Calculated properties

formula	space group	case	theory	remark	result
Ti3In3Al2	P-62m	-	GGA-PBEsol	-	volume 18.1 Å³ per atom
molybdenum cobalt germanide MoCoGe	Pnma	-	r²SCAN	-	lattice constant a 6.081 Å; lattice constant b 3.724 Å; lattice constant c 6.982 Å; density 9.559 g/cm³; mean distance to the nearest neighbour 2.393 Å; shortest distance between two atoms 2.310 Å
Pd4Ni5	I4/mmm	neutral Ni vacancy (next to 8 Ni and 4 Pd), 27-atom cell, Ni-rich	GGA-PBEsol	-	formation energy 1.17 eV
rubidium calcium zinc selenide Rb₂CaZn₂Se₄	C2/m	-	r2SCAN+D4	-	mean electron effective mass 0.24 electron masses
intermetallic CaZn₂GaAl	Imm2	(100) slab, thickness t = 6.1 Å	r2SCAN+rVV10	-	calculated band gap 0.00 eV
lanthanum hafnium titanium oxide La₄Hf₂TiO₁₂	R3̄	-	r²SCAN	-	volume 13.1 Å³ per atom
K₂Rh₂Se₃S	Cm	-	GGA-PBEsol	-	volume 21.8 Å³ per atom
intermetallic Nb₂VAu	P4/mmm	(110) slab, thickness t = 11.4 Å	MGGAC	-	work function 4.49 eV
intermetallic Ta₂MoCo₉	P3̄m1	-	OFR2	-	density of states within about 0.4 eV of the Fermi level 0.880 states/eV per atom
intermetallic Ca₅Mg	P6̄m2	(112̄0) slab, thickness t = 7.6 Å	AM05	doubtful	density of states within about 0.2 eV of the Fermi level 0.741 states/eV per atom
Y₂SSeH₂	P3̄m1	neutral Se antisite on the S site, cell size N_atoms = 54	HSE	-	mean outward shift of the defect site's first shell of neighbours 0.025 Å; largest shift of a host atom 0.039 Å
copper zinc germanide Cu₆Zn₅Ge	P2/m	Ni substituting for Cu (next to 4 Cu, 2 Ge and 6 Zn), 1 of 12 replaced	GGA-PBEsol	-	substitution energy -0.46 eV
strontium silver selenide SrAg₃Se₃	R3̄	neutral Sr self-interstitial, cell size N_atoms = 28	GGA-PBEsol	-	density of states within about 0.4 eV of the Fermi level 0.432 states/eV per atom
VTaCSi	P-3m1	N substituting for C (next to 6 V), 1 in 8	GGA-PBEsol	-	density of states within about 0.4 eV of the Fermi level 0.479 states/eV per atom
beta-HfMo2O8	C2/c	S substituting for O (3-fold site), 1 in 32	OFR2	-	calculated widest gap near the Fermi level 1.844 eV; calculated gap between filled and empty levels 1.844 eV
IrIn2O6	P42/mnm	(001) surface, 4.9 Å film	r²SCAN	-	work function 4.62 eV